First-principles data

* germanium (Ge), gallium substitutional, at the measured lattice, charge -1: r2SCAN Ge Bader charge averaged over 4 atoms located 2.4 Å from the center of the defect -0.09 e, Ge Bader charge averaged over 11 atoms located 4.0 Å from the center of the defect 0.00 e